Computed values

Ce2N2H (P-3m1) / DFT (r2SCAN) / interband ε2 (3 eV): 8.9 / interband ε2 (5 eV): 5.3
KTl2PuBr6 (P21/c) / r²SCAN+U / net moment: 0.50 μB/atom